InGa2AlAs2P2 (space group No. 3) by vdW-DF3-opt1 → mixing enthalpy with respect to P-42m InGa2AlP4 and P-42m InGa2AlAs4 7.498 meV/atom